Simulation summary

Crystal, Space group, System, Method, Calculated minimum direct band gap [eV]
CdMgS2, P3m1, "(11-20) surface, 6.1 Å film", HSE06@PBE, 3.566